Simulation summary

Crystal, Space group, System, Theory, Remark, Surface energy [J/m2]
(111) NiZnAs surface, P-43m, ISPIN = 1, r2SCAN, -, 0.9
Zn2BPN4, I-4, (101) surface, r2SCAN, may be polar, 2.1
(10-1) BiSc3Ge6Te12 surface, P-1, -, r2SCAN, -, 0.2
Tl4Cu5Sc9S18, P31m, (0001) surface, r2SCAN+rVV10, may be polar, 0.2